According to r²SCAN, ordered Hf0.25Ti0.75N (Pm-3m) has a minimum principal-axis plasma energy ħω_p,min of 7.64 eV, an α_sol (flat surface) of 22 %, a plasmonic quality factor −ε1/ε2 at 633 nm of 4.35, a R at 633 nm of 88 %, a polarization contrast in reflectance at 633 nm of 0 points and an intermediate-to-maximum principal plasma frequency ratio of 1.